When vanadium at the Ta position in TiTaAl6 (space group Cmmm, orthorhombic) (1 of 4 replaced) is calculated with PET-OMAD-S (machine-learned potential), the substitution energy is 0.27 eV. When a neutral Sb-on-As antisite in Al2SbAs (space group P-4m2) (32-atom cell, from the pure elements) is calculated with LDA, the formation energy is 0.53 eV. In experiments on PbF2 (CaF2 type, Fm-3m), the band gap is 5.0 eV (approximate). When α-PbF2 is calculated with RPBE, the calculated band gap is 4.45 eV. When In at the Si position (In_Si) in SiC (space group I-4m2, tetragonal) (+0.5% biaxial strain in the (001) plane, 1/16 doping) is calculated with PBE (remark: doubtful), the net spin moment of the cell is 0.280 μB and the largest spin moment on one atom is 0.013 μB. When a (100) slab of LaYV2O8 (space group I-4m2, tetragonal) (d_slab = 3.6 Å) is calculated with PBEsol, the mean distance to the nearest neighbour is 1.808 Å, the distance between the film's outermost nuclei is 2.535 Å and the shortest distance between two atoms is 1.681 Å. When ordered InP0.5As0.5 (space group R3m, rhombohedral) is calculated with PBE, the lattice constant a is 4.294 Å, the lattice constant c is 21.05 Å, the density is 4.973 g/cm³, the mean distance to the nearest neighbour is 2.607 Å and the shortest distance between two atoms is 2.584 Å. We ran MACE-MPA-0 (machine-learned potential) on RuRhCo2 (space group P4/mmm, tetragonal) (remark: without LO-TO splitting) and found that its highest zone-center phonon frequency is 221 cm-1. When ordered MgSn0.25Si0.75N2 (space group P3m1, trigonal) is calculated with MACE-MPA-0 (machine-learned potential), the bulk modulus is 129 GPa. We ran SevenNet-l3i5 (machine-learned potential) on LaScNb2O8 (space group Cm) and found that its formation energy is -2.96 eV/atom. We ran PBE on a (110) slab of CsCl-type LaHg (space group Pm-3m, cubic) (d_slab = 11.1 Å) and found that its density of states within about 0.2 eV of the Fermi level is 1.370 states/eV per atom. When a (010) slab of NbMo5 (space group Cmmm, orthorhombic) (d_slab = 20.0 Å) is calculated with PBEsol, the density of states within about 0.2 eV of the Fermi level is 0.649 states/eV per atom. When Sn at the Ge position (Sn_Ge) in WGe2 (space group I4/mmm, tetragonal) (1 of 18 replaced) is calculated with PBEsol, the substitution energy is 0.95 eV. When neutral Ge on the Co site (Ge_Co) (next to 6 Co, 1 Ge and 6 Si) in ordered CoGe0.25Si0.75 (space group R3, rhombohedral) (32-atom supercell, referenced to the pure elements) is calculated with PBEsol, the formation energy is 4.36 eV. Measurements on NbSi2 (P6222) find a work function of 4.34 eV. When a (0001) slab of hexagonal NbSi2 (d_slab = 8.8 Å) is calculated with LDA, the work function is 4.24 eV. When a 2D form of H5As3O10 (space group P-1, triclinic) (2-layer-thick film) is calculated with PBEsol+D3(BJ) (remark: doubtful), the hole mass (harmonic mean over directions) is 8.734 m_e. We ran PBEsol on a neutral Mg-site vacancy (V_Mg) (next to 12 Cu, 2 Mg and 2 Pd) in Mg3PdCu8 (space group P-4m2, tetragonal) (24 atoms per supercell) and found that its density of states within about 0.4 eV of the Fermi level is 0.348 states/eV per atom. We ran PBEsol on a 2D form of WSeTe (remark: doubtful) and found that its ionization energy is 5.33 eV. We ran PBEsol on a sheet of MoS2 and found that its lattice constant a is 3.140 Å, its mean distance to the nearest neighbour is 2.391 Å, its height between the outermost atoms is 3.119 Å and its mean distance from Mo to its 6 nearest neighbours is 2.391 Å. We ran LDA on a (001) slab of Ba2IrO4 (space group I4/mmm, tetragonal) (d_slab = 19.6 Å) and found that its density of states within about 0.2 eV of the Fermi level is 0.492 states/eV per atom. When a (100) slab of HfGeO4 (space group Cmmm, orthorhombic) (d_slab = 13.0 Å) is calculated with MACE-MPA-0 (machine-learned potential), the surface energy is 0.66 J/m2. When a 2D form of ordered In0.125Ga0.875Se0.625S0.375 is calculated with HSE03, the electron affinity is 3.89 eV. We ran PW91 on neutral Li on the Be site (Li_Be) in Be2Li (space group Fd-3m, cubic) (supercell of 48 atoms, under beryllium-rich conditions) and found that its formation energy is 0.46 eV. We ran PBEsol on a neutral Hf vacancy in HfMo2 (space group Fd-3m) (24-atom cell, Mo-rich) and found that its formation energy is 5.25 eV. We ran r2SCAN on the (010) surface of AlBN2 (space group Pmc21) (5.0 Å film) and found that its surface energy is 1.76 J/m2. When a (100) slab of MnP-type NiGe (d_slab = 10.6 Å) is calculated with PBE, the density of states within about 0.2 eV of the Fermi level is 0.439 states/eV per atom. When a (100) slab of ordered PbS0.8Se0.2 (space group C2/m, monoclinic) (d_slab = 6.2 Å) is calculated with PBE, the ionization energy is 4.67 eV. When ZnAl2 (space group P-3m1, trigonal) (biaxially strained by -3% in the (0001) plane ({111} in cubic notation)) is calculated with RPBE, the density of states within about 0.4 eV of the Fermi level is 0.357 states/eV per atom. We ran PBEsol on a (100) slab of K2S3 (space group Cmc21, orthorhombic) (d_slab = 3.6 Å) and found that its ionization energy is 4.80 eV. When Si (Fd-3m) is measured, a = 5.431 Å (face-centred cubic) and the density is 2.34 g/cm³ (diamond cubic, 293 K). We ran r2SCAN on diamond cubic Si and found that its lattice constant a is 5.449 Å, its density is 2.306 g/cm³, its mean distance to the nearest neighbour is 2.360 Å and its shortest distance between two atoms other than H is 2.360 Å. We ran LAK on a neutral Zr-site vacancy (V_Zr) in ordered Hf0.5Zr0.5C (space group Pmmn, orthorhombic) (32 atoms per supercell) and found that its density of states within about 0.4 eV of the Fermi level is 0.231 states/eV per atom. We ran PBEsol on Sn substituting for Mn in InMnO3 (space group P63/mmc) (25% Sn) (remark: not the ground state) and found that its lattice constant a is 3.442 Å, its lattice constant c is 11.80 Å, its mean distance from the doped site to its 5 nearest neighbours is 2.045 Å and its change in volume per atom is 5.769 %. When a (001) slab of PdSe2 (space group Pa-3, cubic) (d_slab = 9.2 Å) is calculated with LDA, the surface energy is 0.46 J/m2.